Simulation summary

ZnInGaTe4 [#82] by PET-OMAD-S (machine-learned potential) → formation energy from the elements -0.33 eV per atom
hexagonal LiIO3 by GGA-PBEsol (remark: doubtful) → formation energy from the elements -0.99 eV per atom; vs expt.: formation enthalpy = -503 kJ/mol (298 K)